Calculations on MoSrF₆ (space group I4/m, no. 87) (+2% [110] uniaxial strain) with r²SCAN yield a net spin moment of 0.25 μ_B/atom.
With HSE, we obtain for SnCdPAs (space group Cc, no. 9) a calculated E_gap of 0.68 eV.